Simulation summary

r2SCAN+rVV10 predicts that AuSb (space group P63/mmc) has a formation energy of 0.0 eV per atom.